formula	case	functional	remark	result
clean Ru(0001) surface	reaction C2H3O2* + NH3 → AcOH + NH2* at a full inhibitor layer of acetic acid (bound by AcOH → C2H3O2* + ½ H2; 7.6 per nm²), 1.57 nm² supercell, gas pressure 10 Pa	transition-state theory on rev-vdW-DF2//r2SCAN+rVV10	r2SCAN+rVV10 missed its lab check on layers' densities and losses	log10(k_rev/s⁻¹) at 250 °C 12.7; log10 of the reactive sticking probability at 250 °C -13.5
clean Mo(110) surface	reaction MoO2(acac)2 → MoO(acac)2* + O* (MoO2(acac)2 = bis(acetylacetonato)dioxomolybdenum) at a full inhibitor layer of acetic acid (bound by AcOH → C2H3O* + O* + ½ H2; 3.9 per nm²), 1.54 nm² supercell, gas pressure 10 Pa	transition-state theory on r2SCAN+rVV10	not checked against measurements; other bonds change too; with estimated vibrations	log10(k_rev/s⁻¹) at 250 °C 5.7
amorphous HfO2 with 6.7 OH per nm²	reaction O-H* + Hf(NMe2)4 → O-Hf(NMe2)3* + HNMe2 (Hf(NMe2)4 = tetrakis(dimethylamido)hafnium) at a full inhibitor layer of butanethiol (bound by BuSH + OH* → C4H9S* + H2O; 3.3 per nm²), less one molecule per cell,, 1.19 nm² cell, gas at 10 Pa	transition-state theory on optB88-vdW//r2SCAN+rVV10	not checked against measurements; an unconfirmed saddle; one patch of a glass that a learned potential made; with estimated vibrations	log10(k_rev/s⁻¹) at 250 °C 8.3; log10 of the reactive sticking probability at 250 °C 0.0
clean W(110) surface	reaction HfCp(NMe2)3 → C11H22HfN3* + H* (by C-H scission; HfCp(NMe2)3 = (cyclopentadienyl)tris(dimethylamido)hafnium) at a full inhibitor layer of 1,3-dimethylimidazol-2-ylidene (bound by IMe → C5H7N2* + ½ H2; 3.4 per nm²), 1.48 nm² supercell, gas pressure 10 Pa	transition-state theory on optB88-vdW//r2SCAN+rVV10	not checked against measurements; a product has no bond to the surface, and might desorb; an unconfirmed saddle; with estimated vibrations	log10(k_rev/s⁻¹) at 250 °C 3.0
4H-SiC(0001), with one OH on each top Si atom	reaction O-H* + MoOCl4 → O-MoOCl3* + HCl, 0.98 nm² cell, gas at 10 Pa	transition-state theory on HSE06-D3(BJ)//r2SCAN+rVV10	r2SCAN+rVV10 missed its lab check on sticking probabilities; a higher saddle may lie on the way; on the hexagonally stacked one of this polytype's two terraces	log10(k_rev/s⁻¹) at 250 °C 9.1; log10 of the reactive sticking probability at 250 °C -10.5
clean Pt(111) surface	reaction Mo(cht)(CO)3 → C10H7MoO3* + H* (by C-H scission; Mo(cht)(CO)3 = tricarbonyl(cycloheptatriene)molybdenum), 1.07 nm² supercell, gas pressure 10 Pa	transition-state theory on optB88-vdW//r2SCAN+rVV10	r2SCAN+rVV10 missed its lab check on sticking probabilities; a lower, reacted state exists; crowded by its periodic images; its electronic state is in doubt	log10(k_rev/s⁻¹) at 250 °C 7.1; log10 of the reactive sticking probability at 250 °C 0.0
non-crystalline Si3N4 with 4.3 surface NH2 and 4.3 surface NH per square nanometer	reaction N-H* + HfCp2Cl2 → N-Hf(C5H5)2Cl* + HCl (HfCp2Cl2 = dichlorobis(cyclopentadienyl)hafnium), 1.16 nm² supercell, gas pressure 10 Pa	transition-state theory on rev-vdW-DF2//r2SCAN+rVV10	this method missed its lab check on sticking probabilities; its edge-sharing tetrahedra may be unusually reactive; one patch of a glass that a learned potential made; the adsorbed by-product has given its proton to another atom; the slab has a lower form	log10(k_rev/s⁻¹) at 250 °C 5.7
bare tetragonal W2N(001), of the β-Mo2N type	reaction MoO2Cl2 → MoO2Cl* + Cl*, 1.46 nm² cell, gas at 10 Pa	transition-state theory on r2SCAN+rVV10	this method missed its lab check on sticking probabilities; a lower path may exist; the product is barely a minimum; the slab has a lower form	log10(k_rev/s⁻¹) at 250 °C 12.2
amorphous Al2O3 with 7.2 OH per nm²	reaction O-H* + InMe3 → O-InMe2* + CH4 (InMe3 = trimethylindium), 1.11 nm² cell, gas at 10 Pa	transition-state theory on ωB97M-V//r2SCAN+rVV10	r2SCAN+rVV10 missed its lab check on sticking probabilities; one patch of a glass that a learned potential made; the slab has a lower form; with estimated vibrations	log10(k_rev/s⁻¹) at 250 °C -4.0; log10 of the reactive sticking probability at 250 °C 0.0
clean TiN(100)	reaction RuO4 → RuO3* + O* at a full inhibitor layer of acetylacetone (enol) (bound by Hacac → C5H7O2* + ½ H2; 3.4 per nm²), less one molecule per cell,, 1.78 nm² supercell, gas pressure 10 Pa	transition-state theory on optB88-vdW//r2SCAN+rVV10	not checked against measurements; from a constrained structure, not a true saddle; other bonds change too; with estimated vibrations	log10(k_rev/s⁻¹) at 250 °C 6.6
hydroxylated m-ZrO2(-111) with 4.5 bridging OH/nm²	reaction [C4H10O3P]H* + MoO2Cl2 → [C4H10O3P]MoO2Cl* + HCl at a full inhibitor layer of butylphosphonic acid (bound by BuPO3H2 + OH* → PC4H10O3* + H2O; 4.5 per nm²), 1.33 nm² supercell, gas pressure 10 Pa	transition-state theory on rev-vdW-DF2//r2SCAN+rVV10	not checked against measurements; a chelated product may be lower; an unconfirmed saddle; the reference layer relaxed to a lower form; with estimated vibrations	log10(k_rev/s⁻¹) at 400 °C 8.3
bare Cu(111)	reaction HfCl4 → HfCl3* + Cl* at a full inhibitor layer of butanethiol (bound by BuSH → C4H9S* + ½ H2; 6.1 per nm²), 1.48 nm² cell, gas at 10 Pa	transition-state theory on r2SCAN+rVV10	not checked against measurements; a higher saddle may lie on the way; a product has no bond to the surface, and might desorb; an inhibitor lifts off the surface, over an unknown barrier; includes a rearrangement of the surface; the inhibitors move aside, over an unknown barrier; with estimated vibrations	log10(k_rev/s⁻¹) at 250 °C -2.6
clean NiSi(010) facet (space group No. 62 in the Pnma setting, shortest lattice vector b)	reaction HfCl4 → HfCl3* + Cl* (with further changes of bonds), 1.13 nm² supercell, gas pressure 10 Pa	transition-state theory on rev-vdW-DF2//r2SCAN+rVV10	this method missed its lab check on sticking probabilities; other bonds change too; the product is barely a minimum; the slab has a lower form	log10(k_rev/s⁻¹) at 250 °C 12.2
clean Co(0001) surface	reaction MoOCl4 → MoOCl3* + Cl*, 0.84 nm² supercell, gas pressure 10 Pa	transition-state theory on r2SCAN+rVV10	this method missed its lab check on sticking probabilities; a lower path may exist; its electronic state is in doubt; with estimated vibrations	log10(k_rev/s⁻¹) at 250 °C 4.7
clean C54-TiSi2(001) surface	reaction MoCl5 → MoCl4* + Cl* at a full inhibitor layer of pyridine (bound by pyridine → C5H4N* + H*; 3.8 per nm²), less one molecule per cell,, 1.57 nm² supercell, gas pressure 10 Pa	transition-state theory on r2SCAN+rVV10	not checked against measurements; other bonds change too; the inhibitors move aside, over an unknown barrier; the slab has a lower form; with estimated vibrations	log10(k_rev/s⁻¹) at 400 °C -0.3
amorphous WO3 with 4.1 OH/nm² (model of the native oxide on W)	reaction O-H* + Ru(acac)2(CO)2 → O-Ru(acac)(CO)2* + Hacac (Ru(acac)2(CO)2 = bis(acetylacetonato)dicarbonylruthenium), 1.46 nm² supercell, gas pressure 10 Pa	transition-state theory on ωB97M-V//r2SCAN+rVV10	r2SCAN+rVV10 missed its lab check on sticking probabilities; a higher saddle may lie on the way; one patch of a glass that a learned potential made; the saddle covers only part of the step	log10(k_rev/s⁻¹) at 250 °C 7.7
Cu2O(100) with 5.6 bridging OH per nm² (a model of copper's native oxide)	reaction [C2H5O]* + HfCl4 → Cl* + [C2H5O]HfCl3 at a full inhibitor layer of ethanol (bound by EtOH + OH* → C2H5O* + H2O; 5.6 per nm²), less one molecule per cell,, 1.43 nm² cell, gas at 10 Pa	transition-state theory on optB88-vdW//r2SCAN+rVV10	not checked against measurements; from a constrained structure, not a true saddle; in the adsorbed product the ligand only bridges to the surface; other bonds change too; with estimated vibrations	log10(k_rev/s⁻¹) at 250 °C 7.3
amorphous Ta2O5 surface bearing 4.7 OH groups per nm²	reaction O-H* + HfI4 → O-HfI3* + HI, 1.27 nm² supercell, gas pressure 10 Pa	transition-state theory on rev-vdW-DF2//r2SCAN+rVV10	this method missed its lab check on sticking probabilities; one patch of a glass that a learned potential made; the slab has a lower form	log10(k_rev/s⁻¹) at 250 °C 5.5; log10 of the reactive sticking probability at 250 °C 0.0